According to r2SCAN+D3(BJ)-ATM, a tin-on-arsenic substitution in Ga3PAsSb [No. 115] (1 out of 4) has a calculated widest gap near the Fermi level of 0.383 eV and a calculated gap between filled and empty levels of 0.000 eV.

At the PBEsol+D3(BJ) level, ordered CdSe0.4Te0.6(100) surface [No. 44] (6.7 Å thick layer) (remark: doubtful: it includes the strain energy of another functional's geometry) shows a surface energy of 0.54 J/m².

At the rev-vdW-DF2 level, In2Ni2Mg3(11-20) surface [No. 166] (11.2 Å thick layer) shows a density of states within about 0.2 eV of the Fermi level of 0.455 states/eV per atom.

According to vdW-DF3-opt1, Sc substituting for Zr (site 1 of 2) in Zr3Ir2NiZn2Ga [Cm] (1 in 9) has a density of states within about 0.4 eV of the Fermi level of 0.653 states/eV per atom.